Computed values

Within DFT (r2SCAN), a sheet of SnGeS4 (on the lattice of SnGeSe4) is found to have an ionisation energy of 7.14 eV.
Within rMS-RPBEl, an ultrathin sheet of Sn₂SeTe is found to have an ionisation energy of 3.87 eV.
Within DFT (PBEsol), an ultrathin sheet of GaB₃N₂P₂ (uniaxial strain of -1% in the sheet plane, transverse to the shortest primitive vector) is found to have an ionisation energy of 5.17 eV.
An ultrathin sheet of Sb₄SSeTe₄ (uniaxial strain of -2% parallel to the shortest primitive vector) was studied in DFT (r2SCAN) (remark: doubtful), where its ionisation energy equals 4.97 eV.
Within DFT (r2SCAN), a sheet of WMoS3Se (+2% uniaxial strain in its plane, at right angles to a shortest lattice vector) (remark: doubtful) is found to have an ionisation energy of 6.01 eV.
An ultrathin sheet of SnInBiTe₄ was studied in AM05 (remark: doubtful), where its ionisation energy equals 5.12 eV.
Within vdW-DF2, a sheet of AsSbSeTe2 (remark: doubtful) is found to have an ionisation energy of 6.03 eV.
An ultrathin sheet of SnZnSe₂ was studied in DFT-LDA (remark: doubtful), where its ionisation energy equals 5.68 eV.
An ultrathin sheet of PbFCl was studied in HSE03, where its ionisation energy equals 7.92 eV.
A sheet of ZnI2 was studied in DFT-LDA, where its ionisation energy equals 6.11 eV.
Within hybrid DFT (HSE06), an ultrathin sheet of CrAsS₄ (at the lattice parameters of CrPS₄) is found to have an ionisation energy of 6.57 eV.
An ultrathin sheet of Ge₂SeTe (uniaxial strain of +3% parallel to the shortest primitive vector, no Poisson relaxation) was studied in HSE12s (remark: doubtful), where its ionisation energy equals 4.65 eV.
Within WC, a sheet of W2S3Te (remark: doubtful) is found to have an ionisation energy of 5.84 eV.
An ultrathin sheet of CdBr₂ was studied in BLYP, where its ionisation energy equals 7.21 eV.
Within DFT (PBEsol), a sheet of Sn3S4Se2 (+3% biaxial strain in its plane) is found to have an ionisation energy of 6.40 eV.
Within HISS, an ultrathin sheet of Hf₃TiSe₈ is found to have an ionisation energy of 6.32 eV.
An ultrathin sheet of SnInSbTe₄ was studied in hybrid DFT (HSE06) (remark: doubtful), where its ionisation energy equals 5.41 eV.
Within PBEsol+U, a sheet of ZnCl2 (+0.75% biaxial strain in its plane) is found to have an ionisation energy of 7.88 eV.
Within hybrid DFT (HSE06), a sheet of MgCl2 (-0.5% biaxial strain in its plane) is found to have an ionisation energy of 9.21 eV.
An ultrathin sheet of In₂Sb₂STe₅ (at the lattice parameters of Bi₂Sb₂STe₅) was studied in hybrid DFT (HSE06), where its ionisation energy equals 5.20 eV.
An ultrathin sheet of ZrSe₂ was studied in DFT (PBEsol), where its ionisation energy equals 5.53 eV.
Within DFT (r2SCAN), an ultrathin sheet of Ge₂SSe₃ (remark: doubtful) is found to have an ionisation energy of 6.07 eV.
Within DFT (r2SCAN), an ultrathin sheet of Ge₂Bi₂Se₅ is found to have an ionisation energy of 5.63 eV.
Within WC, a sheet of ScGeBiTe4 (+3% biaxial strain in its plane) (remark: doubtful) is found to have an ionisation energy of 5.84 eV.
A sheet of NbSe2Cl2 (+2% uniaxial strain in its plane, at right angles to a shortest lattice vector) was studied in DFT-LDA, where its ionisation energy equals 5.46 eV.
An ultrathin sheet of InCl₃ was studied in HSEsol, where its ionisation energy equals 9.17 eV.
An ultrathin sheet of Zr₂S₃Se was studied in DFT (PBEsol), where its ionisation energy equals 6.01 eV.
A sheet of MoSeTe was studied in WC (remark: doubtful), where its ionisation energy equals 4.81 eV.
An ultrathin sheet of GeSb₂Te₄ (uniaxial strain of -1% parallel to the shortest primitive vector) was studied in HSE06@PBE (remark: doubtful), where its ionisation energy equals 5.10 eV.
Within DFT-LDA, a sheet of CoCrS2Br2 (-2% uniaxial strain along a shortest lattice vector) is found to have an ionisation energy of 5.74 eV.
An ultrathin sheet of As₅P (both in-plane lattice constants changed by +1.5%) was studied in DFT-LDA (remark: doubtful), where its ionisation energy equals 4.41 eV.
An ultrathin sheet of In₂Si₂P₃Br₃ was studied in DFT (r2SCAN) (remark: doubtful), where its ionisation energy equals 6.04 eV.